Computed values

r2SCAN gives hexagonal PbCdSSe (space group #186) a hole mass (harmonic mean over directions) of 1.083 m_e. r2SCAN gives monoclinic Pb4Sn2SeSTe4 (space group #8) (remark: doubtful) a hole mass (harmonic mean over directions) of 0.157 m_e. PBE+D3(BJ) predicts that monoclinic W$_{3}$MoS$_{6}$Te$_{2}$ (space group #6) has a hole mass (harmonic mean over directions) of 0.842 m_e. r2SCAN gives In2SeS (space group P63mc) a hole mass (harmonic mean over directions) of 0.299 m_e. GLLB-SC gives a sheet of 2H-MoTe2 (space group P63/mmc) (1 layer) a hole mass (harmonic mean over directions) of 0.632 m_e. PBEsol gives a 2D sheet of α-PtO$_{2}$ (space group #164) (2 ML) a hole mass (harmonic mean over directions) of 2.073 m_e. In the lab, CdS (P63mc) shows a hole mass of 0.8 m_e (density-of-states). RPBE+D3 gives zinc blende CdS (space group #216) a hole mass (harmonic mean over directions) of 0.325 m_e. r2SCAN gives trigonal YSc$_{3}$In$_{4}$Al$_{4}$N$_{12}$ (space group #156) a hole mass (harmonic mean over directions) of 0.727 m_e and an energy of mixing from ScInAlN3 and YInAlN3 in the P3m1 structure of 8.719 meV/atom.